Crystal  Symmetry  Case  Functional  Remark  Theoretical band gap [eV]
orthorhombic PtIrNi  Imma  P = 4.5 GPa  r2SCAN  -  0.00
cubic BaKP  F-43m  +2.4% equibiaxial strain in (110), other strain components zero  PBEsol  -  1.00
tetragonal CuThSbO  P4/nmm  -  BEEF-vdW  -  0.00
tetragonal Al5NiRhRu3  P4mm  -  HSE06  -  0.00
triclinic C6H12AgN2O8  P-1  P = 4 GPa  HSE06+D3(BJ)  -  0.00
AlAu3O6  C2/m  -1% uniaxial strain along [010]  PBEsol+D3(BJ)  -  0.69
tetragonal Pb3RhBa  I4mm  -  HSE06  -  0.00
SiC2N4  Pn-3m  -  HSE06  -  5.59
Mg2MnWO6  P21/c  spins ferromagnetic  PBEsol+U  -  1.05
PdS2Cl6  P-1  -  SOGGA11-X  -  4.98
tetragonal Ni5PdPt4  P4/mmm  -  HSE06  -  0.00
monoclinic Ag5Pd4  C2/m  -1.5% (001) biaxial strain  r2SCAN  -  0.00
monoclinic C18H16O4S2  P21/c  P = 2 GPa  HLE16  -  2.80
monoclinic SnTa2O6  C2/m  -2.4% equibiaxial strain in (001), other strain components zero  r2SCAN+rVV10  -  2.22
orthorhombic Ga4InP3Sb2  Imm2  uniaxial [001] strain of +0.8%  PBEsol0  -  1.30
monoclinic AuF3  C2/m  -  rev-vdW-DF2  doubtful: it relaxed to a cell whose proportions differ from the given one's by over 8%  1.38
Mo10Si6C  P-31m  on the lattice of Nb10Si6C  r2SCAN  -  0.00
cubic Ir3Ru  Pm-3m  -  LDA  -  0.00
HgCuO  P21/m  -  HSE06  -  0.83
monoclinic InTlCl6  C2  -  M05  -  4.87
monoclinic Pt2Co5  C2/m  -  PBEsol+DMFT  -  0.00
Hf3Zr3PtNi  R3  -  HSE12s+SOC  -  0.00
monoclinic SnCuAg2Te4  C2  -  LDA  -  0.00
orthorhombic HNiSe2  Pmn21  in the HNiS2 lattice  BEEF-vdW  -  0.00